{"formula": "CaCo2Si2N", "sg": "I4/mmm", "case": "O substituting for N, 1 in 5", "xc": "DFT (LDA)", "density of electronic states g(E) within roughly 0.4 eV on either side of the Fermi level [states/eV per atom]": 0.474}
{"formula": "ordered Zr0.2Ti0.8", "sg": "C2/m, monoclinic", "case": "scandium incorporated on the titanium sublattice, 1 of 24 replaced", "xc": "hybrid DFT (HSE06)", "density of electronic states g(E) within roughly 0.4 eV on either side of the Fermi level [states/eV per atom]": 1.021}